Computed values

| Compound | Symmetry | Case | Method | Result |
|---|---|---|---|---|
| gamma-InSe | R3m | Al_{In} defect (site 2 of 2), dopant: Al, 7.14% | rVV10 | calculated gap between filled and empty levels 0.025 eV |
| GaAl2P2Sb | I-4m2 | (100) slab, t_film = 4.0 Å | HSE06 | ionization energy 5.27 eV |